{"formula": "K2PuCl6", "sg": "P-3m1", "xc": "HISS", "remark": "doubtful", "CBM effective mass [m_e]": 3.69}
{"formula": "Cs2HfBr5I", "sg": "I4mm", "case": "+2% biaxial strain in (110), no Poisson relaxation", "xc": "hybrid DFT (HSE06)", "remark": "doubtful", "CBM effective mass [m_e]": 1.62}
{"formula": "Li2BaGeS3Se", "sg": "Cm", "xc": "WC", "CBM effective mass [m_e]": 0.40}
{"formula": "C24H16", "sg": "P21", "case": "at a pressure of 4 GPa", "xc": "rVV10", "CBM effective mass [m_e]": 1.72}
{"formula": "Hf2N2BrI", "sg": "Pmm2", "xc": "r2SCAN+D3(BJ)", "CBM effective mass [m_e]": 0.45}
{"formula": "C10H12As2O8S2", "sg": "P-1", "xc": "DFT-LDA", "CBM effective mass [m_e]": 1.38}
{"formula": "C7H5Br2NO2", "sg": "P-1", "case": "-1% uniaxial strain along [001]", "xc": "rVV10", "remark": "doubtful", "CBM effective mass [m_e]": 5.29}
{"formula": "GaY2N3", "sg": "Amm2", "xc": "DFT (PBEsol)", "remark": "doubtful: the gap is so narrow that the bands may be inverted", "CBM effective mass [m_e]": 0.16}
{"formula": "Al6Si5", "sg": "R-3c", "case": "at a pressure of 10 GPa", "xc": "DFT (r2SCAN)", "CBM effective mass [m_e]": 0.23}
{"formula": "C6H12N2PdS4", "sg": "P-1", "case": "biaxially strained by -2% in the (100) plane", "xc": "rVV10", "remark": "doubtful", "CBM effective mass [m_e]": 6.96}
{"formula": "InGaSTe", "sg": "Ima2", "case": "at 4.5 GPa", "xc": "LAK", "CBM effective mass [m_e]": 0.55}
{"formula": "ScNi2TaO6", "sg": "R3", "xc": "DFT (PBEsol)", "remark": "doubtful", "CBM effective mass [m_e]": 3.59}